First-principles data

| Formula | Space group | Case | Method | Remark | Result |
|---|---|---|---|---|---|
| Ti_Al in NiAl(100) (Al-terminated, top-plane site) | - | - | RPBE on rescaled rev-vdW-DF2 geometries | the same calculation in rev-vdW-DF2 missed its lab check on pure metals | segregation energy (from the like site 5.7 Å deep, negative if this site is favored) -0.20 eV |
| reaction Ir(C2H4)2(acac)* → Ir(C2H4)(acac)* + C2H4* on Ir(211) precovered with 5.5 H per nm² | - | 1.82 nm² cell, acac: acetylacetonate | RPBE//rev-vdW-DF2 | DFT didn't follow the whole path | energy of the transition state relative to the gas-phase reactant 0.81 eV |
| amorphous In-Ga oxide (In:Ga = 2:1) | - | O atom (bonded to 2 In and 1 Ga at 1.83 to 2.15 Å), defect-free, quenched sample 3 | HSE06 on r2SCAN geometries | such values missed their lab check; a learned potential made the glass | quadrupole coupling C_Q of ¹⁷O 3.76 MHz |
| the gas-phase dissociation VO(OEt)3⁻ → VO(OEt)2 + OEt⁻ | - | - | ωB97M-V//ωB97X-D3(BJ) | not checked against measurements | dissociation energy at 0 K 3.48 eV |
| hydroxylated hexagonal La2O3(0001), with 10.0 OH per nm² | - | surface O atom (bonded to 2 H and 2 La; donating an H bond to O; 0.1 Å above the adsorbate-free surface's top heavy atom) beside reacted SiMe3Cl (split into C3H9Si (on O) and Cl (on La)), coverage 0.83 per nm² | r2SCAN ΔSCF on r2SCAN+rVV10 geometries | its lab check passed, but had no case like this; one of several forms of this termination; the surface is metastable, as it has a lower form; other products may be lower; a little less sure, as it converged slowly | core-level O 1s binding energy (from the vacuum level of the adsorbate-free surface, calibrated to one measured line) 536.84 eV |
| amorphous In-Ga-Zn oxide (In:Ga:Zn = 1:2:1) | - | O atom (bonded to 1 In and 2 Ga at 1.86 to 2.14 Å), defect-free, quenched sample 6 | r²SCAN | such values missed their lab check; a learned potential made the glass | quadrupole coupling C_Q of ¹⁷O 5.45 MHz; field-gradient asymmetry η 0.18 |
| reaction Ru(dmbd)(CO)3* → Ru(dmbd)(CO)2* + CO* on Al-terminated RuAl(100) precovered with 22.3 Ru per nm² | - | 1.61 nm² cell, dmbd: 2,3-dimethylbutadiene | r2SCAN+rVV10//rev-vdW-DF2 | the same calculation in rev-vdW-DF2 missed its lab check on clean surfaces' barriers; may include the slab's own magnetism; an adsorbed state may be short-lived; it may split as it lands; the search may have missed a lower arrangement of the layer | activation barrier from the adsorbed reactant 0.13 eV |
| dissociation of adsorbed SiF₂CH₃ into adsorbed CH₃ and SiF₂ on Si/Ti-terminated C54-TiSi₂(131) (axis setting a < b < c) | - | - | rev-vdW-DF2 | - | C-Si distance in the transition state (breaking bond) 3.55 Å; magnitude of the transition state's imaginary frequency (rigid slab) 85 cm-1; net Bader charge on the adsorbate in the transition state -0.94 e; zero-point correction to the forward barrier -0.08 eV |
| Si(CH₃)(CHCH₂)* dissociating to SiCHCH₂* + CH₃* on Al/Cu-terminated η2 CuAl(001) in the b < c < a axis convention | - | - | optB88-vdW//rev-vdW-DF2 | the same calculation in rev-vdW-DF2 missed its lab check | activation barrier from the adsorbed reactant 1.08 eV |
| MoCp2Cl2 adsorbed on Mo(110) precovered with 6.8 Cl per nm² | - | simulation cell of 1.75 nm² in the surface plane | rev-vdW-DF2 | this method missed its lab check on clean surfaces; an adsorbed state may be short-lived | adsorption energy (negative if bound) -1.47 eV |
| freestanding (110)-oriented rutile TiO₂ (P42/mnm) film 6 cation layers thick | - | (2×1) surface supercell, unpassivated, 1 Sr_Ti + 1 V_O per 38 Å², dopants in the central layers | r2SCAN on r2SCAN+rVV10 geometries | not checked against measurements | solution energy (taking up rock-salt SrO and giving off rutile TiO2) 1.017 eV per Sr; magnitude of the change on doping in the vacuum-level step 0.53 eV |
| InAlP₂ (P-4m2) with 6.25% of the P sites occupied by O (1.4×10²¹ cm⁻³) | - | periodically doped ordered alloy, neutral impurities, r2SCAN cell parameters from before doping, excluding SOC | HSE06 on r2SCAN geometries | not checked against measurements; other states lie between the host-like edges | theoretical change in the band gap on doping (between the host-like band edges) 0.249 eV; theoretical gap between the doped cell's filled and empty bands (at the sampled k-points) 0.437 eV |
| alpha-Al₂O₃ | R3̄c | Ca_Al–Ca_Al center, charge -1, spin 1/2, about C1 symmetry, nucleus: O with 3 Al at 1.85 to 1.96 Å and 1 Ca at 2.40 Å, 2.2 Å from the atom with the most spin | r2SCAN on HSE06 geometries | in a test radical the isotropic part was over 25% off the all-electron value | isotropic ¹⁷O hyperfine coupling a -76.4 MHz; axial ¹⁷O hyperfine coupling b (A∥ = a + 2b) -66.7 MHz |
| WO₂(CH₃)Cl + Al(CH₃)₃ → WO₂(CH₃)₂ + Al(CH₃)₂Cl (gas-phase ligand exchange) | - | - | r2SCAN-D4//ωB97X-D3(BJ) | not checked against measurements; the saddle lies below the separated products | activation enthalpy at 298 K (from separated reactants, singlet path) -48.3 kJ/mol |
| Ni2Al3 | P-3m1 | Na migration by the vacancy mechanism, on Ni's site, paired with a vacancy of Ni | optB86b-vdW on r2SCAN geometries | the same calculation in r2SCAN missed its lab check; an upper bound | activation energy of diffusion at a fixed vacancy concentration 1.33 eV |
| the aqueous cleavage of the Ge-Si bond of GeH2F-SiH3 (a cluster model of SiGe) by HF2⁻ | - | 3 further explicit waters, etchant at 1 mol/L, associative path | PBE0-D3(BJ)/SMD//B3LYP-D4 | this method missed its lab check; no saddle was found, so a constrained structure stands in for it | Gibbs energy of the first transition state relative to the separated reactants (Ge-F forms and H transfer, 25 °C) 32.6 kJ/mol; Gibbs energy of the second transition state relative to the separated reactants (Ge-Si breaks, 25 °C) 152.9 kJ/mol |
| sphalerite-structure AlN:(Zn,Ge) with 8.33 at.% Zn and 8.33 at.% Ge relative to all cations | - | zero stress, one Al₄₀Zn₄Ge₄N₄₈ special quasirandom structure (SQS) | LDA | not checked against measurements | energy relative to the wurtzite phase 13.1 meV per formula unit |
| defective TiO₂ (structure type α-PbO₂) with 1 O missing and 2 Ti substituted by In in 16 f.u. | - | lowest-energy configuration found, zero stress, space group P1 | r2SCAN+rVV10 | not checked against measurements; the α-PbO2-type cell's phonons weren't tested | mean bond length of Ti 1.927 Å; effective coordination number of Ti 5.3; mean bond length of In 2.149 Å; effective coordination number of In 5.8 |
| initially unpassivated silver (111) surface with bromine adsorbed to an areal density of 1.2 atoms/nm² | - | removal of one surface atom as Ag(g), lateral cell area of 0.86 nm² | RPBE//r2SCAN+rVV10 | not checked against measurements; an upper bound | removal energy (at the easiest site found, with any ligands taken from the surface) 2.30 eV |
| ferroelectric orthorhombic HfO₂ | - | Ti_Hf–Al_Hf center, charge 0, spin 1/2, about C1 symmetry, nucleus: O with 1 Al at 1.88 Å, 1 Hf at 2.23 Å and 1 Ti at 2.70 Å, with the most spin | r2SCAN on HSE06 geometries | a lower, rearranged state exists; the electron may be partly the host's own | quadrupole coupling eQVzz/h of ¹⁷O -10.9 MHz; net spin on the atom (in its Voronoi cell) 0.684 electrons |
| gas-phase protolysis Ru(Me-amd)2(CO)2 + (CH3)2NNH2 → Ru(CH3N(CH3)NH)(Me-amd)(CO)2 + HMe-amd | - | HMe-amd: N,N'-dimethylacetamidine, Me-amd: N,N'-dimethylacetamidinate | transition-state theory with Eckart tunneling on PW6B95-D3(BJ)//ωB97X-D3(BJ) | the same calculation in ωB97M-V missed its lab check on rates; overstated, as the saddle lies below the reactants | log10 of the rate constant in cm³ molecule⁻¹ s⁻¹ (100 °C, high-pressure limit) -16.4; log10 of the rate constant in cm³ molecule⁻¹ s⁻¹ (200 °C, high-pressure limit) -15.4; log10 of the rate constant in cm³ molecule⁻¹ s⁻¹ (300 °C, high-pressure limit) -15.5; log10 of the rate constant in cm³ molecule⁻¹ s⁻¹ (400 °C, high-pressure limit) -15.6 |
| near-interface oxygen interstitial in a-Al₂O₃/bixbyite-In₂O₃(001) | - | 0.0 Å into the amorphous Al2O3 from interface 2, bonded to 2 Al + 1 O at charge +2, bonded to 4 In at charge -2 | HSE06 | one site in one model | net spin moment (charge state 0) 0.00 μB; length of the O atom's shortest bond, to O (charge state 0) 1.436 Å; intrinsic atomic orbital (IAO) charge of the O atom (charge state 0) -0.43 e |
| solid Fe(C16H22Si2) (C16H22Si2 has SMILES C=C([Si](C)(C)[c-]1cccc1)[Si](C)(C)[c-]1cccc1) | - | molecular crystal, space group P21/c, 4 formula units per primitive cell | rev-vdW-DF2 | - | density 1.398 g/cm³; lattice constant along the unique axis 12.983 Å |
| Si(100)-(2×1):H with one H bonded to each Si of every dimer | - | band of the Si-H stretch of SiH bonded to three Si (one mode per cell) at the reacting site before the step Si-H* + B2H6 → Si-B2H5* + H2, lateral cell size 1.2 nm² | rev-vdW-DF2 | not checked against measurements | infrared intensity (per cell, field normal to the surface) 17 km/mol |
| ethanethiol adsorbed on clean TaC(100) | - | molecular adsorption, coverage 0.78 nm⁻² | r2SCAN+rVV10 | - | deformation energy of the surface 0.10 eV; deformation energy of the adsorbate 0.04 eV; interaction energy of the deformed adsorbate and surface -1.25 eV; nonlocal dispersion term of the adsorption energy -0.36 eV |
| a 4-atom Bi cluster on bare RuO2(110) | - | lowest flat-lying form | PBEsol | the slab's magnetism may be an artefact | shortest Bi-Bi distance within the cluster 3.02 Å; shortest distance to a surface O atom 2.15 Å; net Bader charge on the cluster 2.24 e; net Hirshfeld spin moment on the cluster 0.0 μB; adhesion energy against the free cluster frozen in this shape (positive if bound) 6.67 eV |
| Sc-substituted Pbca HfO₂ (antipolar orthorhombic), Sc/(all cations) = 12.5%, compensating O vacancy site fraction = 3.12% | - | on a (001) polar-phase template at 0% epitaxial strain, in its own energetically favored orientation, one Hf₂₈Sc₄O₆₂ quasirandom configuration | r²SCAN | not checked against measurements | energy relative to the polar Pca21 film -7.6 meV per formula unit |
| MgF₂ (110) | - | ligand transfer F* + GaCl3 → Cl* + GaFCl2, which hands Cl to a top Mg atom (originally bonded to 5 F), lateral cell area of 1.58 nm² | HSE06-D3(BJ)//r2SCAN+rVV10 | not checked against measurements; the ligand ends on another atom | reaction energy (from the separated reactants to the separated products) 0.65 eV |
| clean Ru(0001) surface | - | band of the umbrella of CH3 bonded to C (mixed with the antisymmetric deformation of CH3 bonded to C; 5 modes per cell) at the reacting site after the step Cu(acac)2 → Cu(acac)* + acac*, lateral cell size 1.0 nm² | r2SCAN+rVV10 | the product may have lower forms | share of the named motion in the band 65 % |
| EtSH adsorbed on GaN(10-10), with one F on each top Ga and one H on each top N | - | coverage 1.01 per nm², intact | r2SCAN+rVV10 | not checked against measurements | adsorption energy (negative if bound) -0.75 eV |
| hydroxylated (111) surface of bixbyite-type In₂O₃, bearing 3.4 bridging OH groups per square nanometre | - | reaction O-H* + O-In(NMe2)2* → (O)2In(NMe2)* + HNMe2 (later ligand exchange; following O-H* + In(NMe2)3 → O-In(NMe2)2* + HNMe2; the grafted In is bonded to two O of the surface), 1.78 nm² slab cell | r2SCAN+rVV10 | - | Bader charge of the reacting O atom at the transition state -1.28 e; Bader charge of the reacting H atom at the transition state 0.56 e; Bader charge of the reacting In atom at the transition state 1.68 e; Bader charge of the reacting N atom at the transition state -1.16 e |
| prereaction complex for gas-phase formation of MoO(CH₃O)₄ and HCl from MoO(CH₃O)₃Cl and CH₃OH by protonolysis | - | S = 0 | ωB97M-V//ωB97X-D3(BJ) | not checked against measurements | enthalpy at 298 K relative to the separated reactants -56.5 kJ/mol |